RbGaSbH (P3m1), (11-20) surface, thickness t = 6.5 Å by r2SCAN → surface energy per unit area 0.4 J/m²
Ca2BiSb2 (C2/m) by mBEEF → D(E) averaged from about 0.4 eV below to about 0.4 eV above E_F 0.405 states/eV per atom
K3Cl2I (P-3m1) by MACE-MPA-0+D3(BJ) (machine-learned potential) (remark: without LO-TO splitting) → highest phonon wavenumber at q = 0 (without LO–TO splitting) 181 1/cm
Ir3Co5Ni2 (P3m1), Au substituting for Ir (next to 9 Ir and 3 Ni), 16.7% Au by rMS-RPBEl → D(E) averaged from about 0.4 eV below to about 0.4 eV above E_F 1.016 states/eV per atom, spin polarisation of the electronic states near the Fermi level -36.38 %, net spin magnetisation per cell 21.71 μ_B, maximum atom-resolved spin moment 2.018 μ_B
AgIn (P6/mmm) by PBEsol → mean atomic volume 22 Å^3/atom
Sc2Bi2Sb2Te9, point defect Sb_Sc^{0} (site 1 of 2) in a sheet, 30-atom supercell, elemental reference states by PET-MAD-S 1.6 (machine-learned potential) → energy of formation 3.3 eV
MgZn2P2 (C2/m) by HSE06 → calculated band gap 1.2 eV
Ba2Nb5O9 (P4/mmm), point defect La_Ba, 1/4 substitution by r2SCAN → substitution energy 0.4 eV
Mg2Ti3AlS8 (R-3m), point defect V_S^{0} (next to 1 Al, 1 Mg and 2 Ti), 28-atom supercell by r2SCAN → average outward displacement of the defect's nearest neighbors 0.121 Å, maximum atomic displacement in the host lattice 0.358 Å
Y3Tl (R-3m), In substituting for Tl, under +0.75% of biaxial strain in the (111) plane, 1 in 9 by PBEsol → substitution energy -0.3 eV
CoAg3Al3 (R3m), (11-20) surface, 4.3 Å film by PBEsol → magnetic moment 0.2 μB per atom
CaB2S4 (Cccm), Sc substituting for Ca, 1 in 6 by HSE06 → calculated largest gap near E_F 1.995 eV, calculated occupied-unoccupied gap 1.148 eV, net spin magnetisation per cell 1 μ_B, maximum atom-resolved spin moment 0.700 μ_B
HfRhPdSn (F-43m), (110) surface, 6.9 Å film by HSE03 → vacuum work function 4.1 eV
MgPdAuZn (F-43m), (110) surface, 6.6 Å film by HSE06 → calculated band gap 0.0 eV
YSeF (P-6m2) by HSE06 → calculated largest gap near E_F 2.319 eV, calculated occupied-unoccupied gap 2.319 eV
CsKLi2TiSe4 (P2) by SCAN (remark: doubtful: it includes the strain energy of another functional's geometry) → alloy formation enthalpy from the C222 parent compounds K2Li2TiSe4 and Cs2Li2TiSe4 3.460 meV per atom
Co4Zn (I4/m), (101) surface, thickness t = 8.9 Å by HISS (remark: doubtful: it includes the strain energy of another functional's geometry) → surface energy per unit area 1.5 J/m²
MnFeAl2 (Cmcm), (110) surface, thickness t = 8.1 Å by PBEsol → calculated band gap 0.0 eV
CaMgTi2O6 (Pmn21) by rigid-ion Morse (force field) → Debye temperature from elastic constants 760.0 K
Ca3In4Ge2 (P31m), neutral In vacancy (9-fold site), 27-atom cell, from the pure elements by MACE-MPA-0 (machine-learned potential) → energy of formation 0.4 eV
In3Al3PAs5 (R3) by mTASK → calculated largest gap near E_F 2.073 eV, calculated occupied-unoccupied gap 2.073 eV
Hf2Al (I4/mcm) by vdW-DF-cx → D(E) averaged from about 0.4 eV below to about 0.4 eV above E_F 1.079 states/eV per atom
B6C (R-3m), point defect Ge_B (next to 1 C), 1/48 substitution by SCAN+rVV10 (remark: doubtful: it includes the strain energy of another functional's geometry) → substitution energy 2.8 eV
La5Ga2Sn (I4/mcm), point defect V_La^{0} (14-fold site), 32-atom supercell, elemental reference states by WC (remark: doubtful: it includes the strain energy of another functional's geometry) → energy of formation 1.9 eV